Simulation summary

Formula  Case  Method  Remark  Core-level Cl 2p3/2 binding energy (from the Fermi level, calibrated to one measured line) [eV]
(111) surface of TiN with a full oxygen overlayer where the next nitrogen layer would lie and hydrogen on every third oxygen atom  Cl atom (bonded to Al; accepting an H bond from O; one of 3 alike) of intact adsorbed AlCl3, adsorbate coverage of 1.08 per nm²  RPBE ΔSCF on r2SCAN+rVV10 geometries  its lab check passed, but had no case like this; an idealized termination  199.60
Ru(0001), with a quarter layer of O in hcp hollows (2×2)  Cl atom (bonded to B, and to Ru of the surface) of intact adsorbed BCl3, coverage 0.99 per nm²  r2SCAN ΔSCF on r2SCAN+rVV10 geometries  its lab check passed, but had no case like this; at best metastable, as a reacted form is lower  198.95